SrMg₂InGa (space group I4mm, no. 107) | r²SCAN | bulk modulus 42 GPa
Pd₃PtAl₃Si (space group R3, no. 146) | r²SCAN | bulk modulus 180 GPa
TaCr2 (space group Fd-3m) | r²SCAN | bulk modulus 260 GPa
Sc2CoNiAl (space group Imm2) | r²SCAN | bulk modulus 121 GPa
Sc₂MgNb (space group Cmmm, no. 65) | r²SCAN | bulk modulus 65 GPa
MnGaAlSe₄ (space group I4̄, no. 82) | r²SCAN+rVV10 | bulk modulus 41 GPa
HfNi₄Ir (space group F4̄3m, no. 216) | r²SCAN | bulk modulus 235 GPa
PtP₂S₆ (space group R3, no. 146) | r²SCAN+rVV10 | bulk modulus 32 GPa